DFT (r2SCAN) run on Yb3Sn5 [Cmcm] finished: unscreened intraband plasma energy = 2.66 eV, smallest eigenvalue of the unscreened plasma frequency tensor = 2.43 eV, lowest-energy plasmon = 13.41 eV, plasmonic figure of merit −ε′/ε″ at 633 nm = 0.18, solar energy absorption of an opaque layer = 37 %, T_vis of a 10 nm film = 17 %
DFT (r2SCAN) run on MgMn4P2 [No. 65] finished: Vzz at the Mg nucleus = -1.59 ×10²¹ V/m², (Vxx − Vyy)/Vzz at the Mg site = 0.03, magnitude of the Mg quadrupole coupling constant = 7.66 MHz, highest Mg NQR frequency = 2.30 MHz, Vzz at the P nucleus = 5.31 ×10²¹ V/m², (Vxx − Vyy)/Vzz at the P site = 0.01
DFT (r2SCAN) run on BaPbF6 [R-3m] finished: elastic tensor component C11 = 88.4 GPa, elastic tensor component C12 = 42.4 GPa, elastic tensor component C13 = 28.5 GPa, elastic tensor component C33 = 115 GPa, elastic tensor component C44 = 16.2 GPa, elastic tensor component C14 = -5.9 GPa
r2SCAN+U run on Rb2KU2O7 [Cmcm] finished: dNN(U–O) = 1.95 Å, dNN(Rb–O) = 2.86 Å, dNN(K–O) = 3.01 Å
DFT (r2SCAN) run on Ca3Ga11 [No. 71] finished: absorption cross section per unit volume of a small sphere in water from 400 to 700 nm = 10 μm²/μm³, absorption cross section per unit volume of a small sphere in water from 700 to 1350 nm = 4.2 μm²/μm³
r2SCAN+rVV10 run on In6Ga3Br14 [No. 143] finished: dNN(Ga–Br) = 2.33 Å, dNN(In–Br) = 3.10 Å
DFT (r2SCAN) run on Fe3PdAs8 [No. 10] finished: V/N = 16.1 Å3/atom
hybrid DFT (HSE06) run on MnGe(BO3)2 [No. 148] finished: largest magnitude of the magnetisation integrated over one Mn-centred atomic sphere = 4.34 Bohr magnetons